At the WC level, Ta8Nb2Ge5 in C2/m (remark: doubtful: it includes the strain energy of another functional's geometry) shows an enthalpy of formation of 0.04 eV/atom.

At the PBE+D3(BJ) level, ordered W0.5Mo0.5Se2 in P-6m2, hexagonal (+1.5% (0001) biaxial strain) shows a minimum optical phonon frequency ω_min at the Γ point (imaginary modes negative) of 27.34 cm-1.